Calculated properties

Task: estimate the DFT-r2SCAN result for Pt2In3 in P-3m1, #164 (-3% axial strain in the [0001] direction).
Answer: calculated bandgap energy 0.00 eV

Task: estimate the DFT-HSE06 result for CdMg5Se6 in P3m1, #156.
Answer: calculated density 3.665 g/cm^3, average nearest-neighbour interatomic distance 2.579 Å, a-axis length 4.229 Å, c lattice constant 20.70 Å and average nearest-neighbor distance at the 4-coordinate Se site 2.589 Å

Task: estimate the DFT-HSE06 result for Li2ZnBr2I2 in P1, #1 (+1% axial strain in the [010] direction).
Answer: calculated bandgap energy 4.55 eV

Q: What does OFR2 give for Y3GaSe2 in Immm, #71 (under an applied pressure of 1.5 GPa)?
A: The density of states within about 0.2 eV of the Fermi energy is 0.220 states/eV per atom.

Q: What does rVV10 give for CdCoSe2 in P-4m2 (remark: not the ground state)?
A: The min. optical phonon freq. at Γ (imag. as negative) is 44.26 1/cm.

Q: What does DFT-HSE06 give for α-niobium(IV) oxide?
A: The formation energy from the elements is -2.65 eV atom⁻¹.
Measurements on it find a formation enthalpy of -790 kJ/mol.

Task: estimate the DFT-r2SCAN result for Hf2Zr2Pt3Au in P1, #1.
Answer: volume 19.1 Å3/atom

Task: estimate the MACE-MPA-0 (machine-learned potential) result for Mo4CuGeC2 in P-6m2 (on the lattice of Mo4AuGeC2).
Answer: K0 153 GPa

Q: What does PET-OMat-S (machine-learned potential) give for ScFe3B2 in P6/mmm, #191 (remark: without LO-TO splitting)?
A: The top zone-centre optical mode is 649 1/cm.

Task: estimate the r2SCAN+D3(BJ)-ATM result for C4H10N4S2 in P21/c, #14.
Answer: average electron effective mass 1.20 m_0

Task: estimate the DFT-r2SCAN result for La4SnSe3 in I4/mmm, #139 (-0.75% axial strain in the [110] direction).
Answer: ⟨ε⊥⟩ 0.245 %

Task: estimate the DFT-r2SCAN result for MnRhCoGe in F-43m.
Answer: min. optical phonon freq. at Γ (imag. as negative) 200.9 1/cm

Task: estimate the HSEsol result for ScPt6Zn in P4/mmm, #123.
Answer: calculated bandgap energy 0.00 eV

Q: What does DFT-PBEsol give for ScPt2Cd in P4/mmm, #123 (under an applied pressure of 5 GPa)?
A: The density of states within about 0.2 eV of the Fermi energy is 0.271 states/eV per atom and the Fermi velocity averaged over the Fermi surface is 7.804 10⁵ m/s.

Task: estimate the MACE-MPA-0 (machine-learned potential) result for SrEuGa8 in C2/m, #12.
Answer: formation energy from the elements -0.44 eV atom⁻¹

Q: What does DFT-PBEsol give for Nb3W in Immm, #71?
A: The min. optical phonon freq. at Γ (imag. as negative) is 149.3 1/cm.

Q: What does r2SCAN-L give for Zr3CP in Cmcm, #63 (remark: doubtful: it includes the strain energy of another functional's geometry)?
A: The formation energy from the elements is -1.13 eV atom⁻¹.

Task: estimate the vdW-DF2 result for Ge3SnC6 in R3m.
Answer: volume 13.1 Å3/atom

Task: estimate the DFT (LDA) result for Ir8Ge in I4/mmm, #139 (remark: doubtful: it includes the strain energy of another functional's geometry).
Answer: formation energy from the elements 0.09 eV atom⁻¹

Q: What does vdW-DF-C09 give for Mn2Ir5Rh5 in Pmmm, #47 (+4.5% [010]/[100] shear strain)?
A: The density of states within about 0.4 eV of the Fermi energy is 1.050 states/eV per atom, the spin polarization near EF is 22.12 % and the largest local magnetic moment (spin contribution) is 2.667 μB.

Task: estimate the optPBE-vdW result for AgSe2O5 in C2/c, #15 ((001) biaxial strain, ε = -1.5%).
Answer: energy relative to the unstrained structure 1.392 meV per atom and half-trace of the in-plane stress tensor (compression negative) -0.752 GPa

Task: estimate the DFT-PBEsol result for Al2Si2O7 in Fd-3m, #227.
Answer: formation energy from the elements -2.75 eV atom⁻¹
When Al2Si2O7 (metakaolinite) is measured, the formation enthalpy is -3341 kJ/mol (298 K).

Q: What does r2SCAN+D3(BJ) give for ZrSn2S6 in R-3?
A: The calculated min. direct gap is 1.224 eV.

Task: estimate the EAM (force field) result for Ta6W5Mo in Immm, #71 (remark: without LO-TO splitting).
Answer: top zone-centre optical mode 216 1/cm

Q: What does DFT-PBEsol give for TlGaF6 in R-3, #148 ((0001) biaxial strain, ε = +1.5%)?
A: The average electron effective mass is 0.56 m_0.

Task: estimate the BEEF-vdW result for La4CoBi2 in P21/m, #11.
Answer: formation energy from the elements -0.59 eV atom⁻¹

Q: What does rVV10 give for C14H14Cl2N2O4Pt in C2/c, #15 (under an applied pressure of 6 GPa)?
A: The calculated bandgap energy is 2.03 eV.

Q: What does PET-OMat-S (machine-learned potential) give for lanthanum aluminium oxide (LaAlO3) in Imma, #74 (same cell size and shape as LaVO3)?
A: The Hill shear modulus is 74.24 GPa, the Hill Young's modulus EH is 178.8 GPa, the Poisson's ratio from the Hill-averaged bulk and shear moduli is 0.204, the longitudinal wave velocity of the polycrystalline aggregate is 5.948 km/s, the transverse wave speed cT in a polycrystalline solid is 3.625 km/s and the elastic Debye temperature θD is 512.7 K.

Q: What does DFT-r2SCAN give for Sr2Cu3O5 in Cmmm, #65 ((010) biaxial strain, ε = -2%)?
A: The calculated bandgap energy is 0.00 eV.

Task: estimate the DFT-HSE06 result for RbFeO6I in P312 (at 5 GPa).
Answer: volume 14.3 Å3/atom

Task: estimate the vdW-DF result for Ta3SiC in Cmcm, #63.
Answer: volume 14.7 Å3/atom

Q: What does r2SCAN+D3(BJ) give for paraguanajuatite (dibismuth triselenide) (-0.5% axial strain in the [11-20] direction)?
A: The calculated bandgap energy is 0.63 eV.
As measured, unstrained Bi2Se3 (tetradymite, R-3m) has a band gap of 0.27 eV (298 K).